First-principles data

| Formula | Space group | Case | Method | Remark | Result |
|---|---|---|---|---|---|
| vapor-phase conversion of MoO₂Br₂ and Ga(CH₃)₃ into MoO₂(CH₃)Br and Ga(CH₃)₂Br by exchange of ligands | - | - | PW6B95-D3(BJ)//ωB97X-D3(BJ) | not checked against measurements | activation enthalpy at 298 K relative to the separated reactants on the singlet surface -4.7 kJ mol⁻¹ |
| a single Bi adatom at a close-packed step of Ta(110) | - | - | DFT-PBEsol | - | energy change on moving from the terrace to the foot of the step -0.714 eV |
| Si dangling bond back-bonded to two Si and one O near the HfO₂/Si(001) interface | - | 0.6 Å into the Si from interface 2, the lower (001) face of Si against HfO2, total charge 0, reaction: Si-H + H2O → Si-OH + H2 | HISS | one path at one site in one model; not checked against measurements | energy of reaction (final minus initial state) -0.78 eV |
| amorphous InGaZnO4 with 6.9 OH per nm² | - | band of the bend of OH bonded to Al and In (mixed with the bend of OH bonded to two Zn; the lower in wavenumber of 2 such; one mode per cell) at the reacting site before the step O-AlCl2* + H2O → O-AlCl(OH)* + HCl (earlier: AlCl3 monomer binds at O-H and loses Cl as HCl), 1.2 nm² cell | r2SCAN+rVV10 | one small patch, and a learned potential made the glass | contribution of the assigned motion to the band 57 % |
| initially clean MgO(100) with 2.8 nm⁻² O exchanged for S | - | in-plane supercell area: 1.41 nm2 | r2SCAN+rVV10 | - | vacuum level shift relative to the unmodified surface, referenced to the electrostatic potential deep in the slab 1.82 eV |
| GaN | - | pair made of Mg at the Ga position and Mn at the Ga position (Mg(Ga)–Mn(Ga)), charge +1, spin 1, about Cs symmetry, nucleus: Ga with 4 N at 1.89 to 2.06 Å, 3.24 Å from the atom with the most spin, mean of 2 alike | hybrid DFT (HSE06) | the isotropic part lacks core polarization | isotropic hyperfine parameter a(⁶⁹Ga) 25.0 MHz; axial hyperfine coupling constant b of ⁶⁹Ga (with A∥ = a + 2b) 1.63 MHz |
| amorphous InGaZnO_x (In/Ga/Zn molar ratio 3/1/1) | - | In atom (neighbours O at 2.09, 2.09, 2.12, 2.25, 2.37 and 2.63 Å; nearest metal Zn at 3.10 Å; 4.82 Å from the defect) at an O vacancy with one H 2.2 Å away (charge 0; as H on metal; the missing O was bonded to 2 In and 1 Ga; the metals nearest to the vacant site are In at 1.7 Å, Ga at 1.9 Å, In at 2.9 Å, Zn at 3.2 Å and In at 3.4 Å) | LAK on r2SCAN geometries | a learned potential made the glass; it may ionize in a larger cell; this form is never the stable one in HSE06 | l = 0 component of the spin population in the atom's PAW augmentation sphere 0.006 electrons; p-electron spin moment of the atom within its PAW sphere 0.002 electrons; l = 2 spin population in the atom's PAW augmentation sphere 0.000 electrons |
| H₂* + I* → HI* + H* on Si-terminated HfSi(210) (axes b < c < a) | - | - | optB88-vdW//rev-vdW-DF2 | not checked against measurements | reaction energy for separately adsorbed reactants and products 1.30 eV |
| silicon–hydrogen bond cleavage by the NH₂O⁻ ion in water for silicon modeled as a Si(SiH₃)₂(OH)-H cluster | - | 3 extra explicit H2O, [etchant] = 1 M, associative pathway | r2SCAN-D4/SMD//B3LYP-D4 | this method missed its lab check | ΔG‡(25 °C, largest rise from reactants or any earlier minimum) 46.6 kJ mol⁻¹; log10 of the Eyring rate constant per bond (s⁻¹) at 25 °C and 1 M etchant 4.6 |
| the gas-phase silylation Cu(dmap)2 + Si2H6 → Cu(SiH3)(dmap) + SiH3OCH(CH2N(CH3)2)(CH3) | - | dmap: 1-dimethylamino-2-propoxide | transition-state theory with Eckart tunneling on PBE0-D3(BJ)//ωB97X-D3(BJ) | not checked against measurements | log10 k_HPL at 100 °C (k in cm³/molecule/s) -20.3; log10 k_HPL at 200 °C (k in cm³/molecule/s) -19.3; log10 k_HPL at 300 °C (k in cm³/molecule/s) -18.7; log10 k_HPL at 400 °C (k in cm³/molecule/s) -18.2 |
| ordered AlSb₀.₅As₀.₅ | P4̄m2 | Y at the Al position (Y(Al)), ordered phase of the alloy | r2SCAN+rVV10 with HSE06 band edges | - | only thermodynamically stable charge state 0.00 e |
| the reaction Cu(CH3CH(CH3)NC(CH2)NCH(CH3)CH3)* → Cu* + CH3CH(CH3)NC(CH2)NCH(CH3)CH3* on Al/Cu-terminated η2-CuAl(001) (axes b < c < a) | - | - | harmonic transition-state theory on rev-vdW-DF2 | this method missed its lab check on barriers | log10 kf(200 °C) in s⁻¹ 3.2; log10 kf(300 °C) in s⁻¹ 5.0; log10 kf(400 °C) in s⁻¹ 6.2; base-10 logarithm of the per-site reverse rate constant in s⁻¹ at 300 °C and unit coverages 5.2 |
| SiH(NMe2)3 adsorbed on Si0.5Ge0.5(100), with OH on each dimer's Si and H on its Ge, on alternate sides of the row | - | adsorbed as the whole molecule, 0.82 per square nanometre | ωB97M-V//r2SCAN+rVV10 | not checked against measurements; one random arrangement of the alloy | binding energy to the surface (negative if bound) -0.89 eV |
| gaseous TaCl3(NMe2) | - | name: trichloro(dimethylamido)tantalum | G0W0@ωB97X-D3(BJ)//ωB97X-D3(BJ) | not checked against measurements | ionization energy of occupied level 19, counted from the highest, degenerate levels grouped 23.8 eV; ionization energy of occupied level 20, counted from the highest, degenerate levels grouped 24.4 eV; ionization energy of occupied level 21, counted from the highest, degenerate levels grouped 28.2 eV |
| AuAl₂ | Fm3̄m | Y impurity, element-rich limits at μi = μi(pure element) or where a vacancy formation energy reaches zero, other compounds neglected | PBEsol on r2SCAN geometries | the same calculation in r2SCAN missed its lab check; may not be converged with the cell's size; this route is in doubt | Au-rich equilibrium activation enthalpy of diffusion via V_Al, with its most stable site as the zero of energy 1.65 eV; Q (V_Al mechanism, equilibrium, Al-rich, from the most stable site) 2.32 eV |
| AlN | - | pair made of Sc at the Al position and Ti at the Al position (Sc(Al)–Ti(Al)), lowest-energy structure taken separately for each charge | DFT (r2SCAN) | not checked against measurements | relaxation volume in charge state -1 with the Fermi level at the valence band maximum 13.1 Å³; relaxation volume (charge state -1, electron reservoir at the CBM) 6.4 Å³; ∂E^f/∂ε_biax, (001) plane, tensile ε > 0, q = -1, EF = VBM -501 meV/%; rate of change of the formation energy with uniaxial-stress tensile strain along [100], q = -1, Fermi energy at the valence band edge, lowest value over orientations -181 meV/%; strain coefficient of the formation energy (tension positive) for uniaxial loading along [100] with free lateral relaxation, most positive over orientations, charge -1, Fermi level at EV -175 meV/% |
| O vacancy in the near-interface region of Al-doped HfO₂/SiO₂ on Si(001) | - | 2.3 Å into the amorphous SiO2 from interface 2, the first interface of SiO2 with HfO2, total charge 0, reaction: Si-Si + H2 → Si-H + H-Si | r2SCAN+rVV10 | one path at one site in one model; not checked against measurements | forward activation energy 1.82 eV; reverse barrier 2.74 eV; energy of reaction (final minus initial state) -0.92 eV |
| lone Pd adatom at a square-microfaceted A step on Au(111) | - | - | transition-state theory on RPBE with r2SCAN+rVV10's prefactor | the same calculation in r2SCAN+rVV10 missed its lab check on barriers | hopping rate per path along the step edge, at its foot, at 25 °C 6400 s⁻¹; hopping rate per path along the step edge, at its foot, at 100 °C 370000 s⁻¹; hopping rate per path along the step edge, at its foot, at 250 °C 3.7e+07 s⁻¹; hopping rate per path along the step edge, at its foot, at 400 °C 4.9e+08 s⁻¹ |
| •Si≡C3 defect near the interface of SiO₂ on polar-face 4H-SiC in model 3 | - | 0.6 Å into the 4H-SiC from interface 1, the Si face, (0001), of 4H-SiC against SiO2, total charge 0, reaction: Si• + HF → Si-F + H | r2SCAN+rVV10 + transition-state theory with a kT/h prefactor | one path at one site in one model; the released atom ends up bonded, not free; not checked against measurements | base-10 logarithm of the zero-point-corrected forward rate in s⁻¹ at 125 °C 2.2; base-10 logarithm of the zero-point-corrected forward rate in s⁻¹ at 400 °C 6.8; log10 of the reverse-reaction rate per second with zero-point vibrational energy correction, 125 °C -32.5; log10 of the reverse-reaction rate per second with zero-point vibrational energy correction, 400 °C -13.7 |
| rhombohedral BaTiO₃ | - | Ni interstitial (Niᵢ) | DFT (r2SCAN) | - | Bader charge of the Ni atom in charge state +4 1.25 e; Bader charge of the Ni atom in charge state +3 1.19 e; Bader charge of the Ni atom in charge state +2 0.96 e; Bader charge of the Ni atom in charge state +1 0.73 e; Bader charge of the Ni atom in charge state 0 0.45 e |
| HCOOH adsorbate on the (110) face of fluorinated rutile SnO₂, 4.7 terminal F/nm² and 4.7 bridging F/nm² | - | adsorbed as the whole molecule, 0.78 per square nanometre | r2SCAN+rVV10 | - | length of the shortest adsorbate-to-surface O-Sn bond 2.25 Å; smallest H-acceptor separation among adsorbate-donated O-H···F hydrogen bonds 1.67 Å; largest change in d(C–O) from the free to the adsorbed molecule -0.054 Å; largest change in d(O–H) from the free to the adsorbed molecule 0.023 Å; largest change in d(C–H) from the free to the adsorbed molecule -0.005 Å |
| NH(ads) + O(ads) → OH(ads) + N(ads) on Al-terminated NiAl(100) | - | - | optB88-vdW//rev-vdW-DF2 | the same calculation in rev-vdW-DF2 missed its lab check | ETS − EIS, with the reactants adsorbed separately as the initial state 1.29 eV |
| gas-phase ligand exchange CoCp2 + Al(CH3)3 → Co(CH3)Cp + Al(CH3)2Cp | - | - | ωB97X-D3(BJ) | - | r(Co–C) for the bond formed in the first product 1.98 Å; BO_Mayer(Co–C) of the new bond in product 1 1.07; Hirshfeld atomic charge of cobalt in product 1 0.34 e; Al–C internuclear separation for the new bond in the second-listed product 2.26 Å; Mayer bond order of the new Al-C bond in the second product 1.88; Hirshfeld partial charge q(Al) in the second product 0.50 e |
| rock-salt CaO with 2 Sr for Ca in 16 formula units | - | one quasi-random cell, stress-free, space group Fmmm, pseudocubic axes a ≤ b ≤ c | DFT-PBEsol | the same calculation in r2SCAN+rVV10 missed its lab check | soft-mode frequency along the a axis 236 cm-1; soft-mode frequency ωs in the b direction 236 cm-1; soft-mode frequency along the c axis 236 cm-1; proportion of the ionic dielectric response along a arising from the soft phonon 0.36; soft-mode fraction of the ionic dielectric constant along b 0.36; fractional soft-mode contribution to ε_ion along c 0.73 |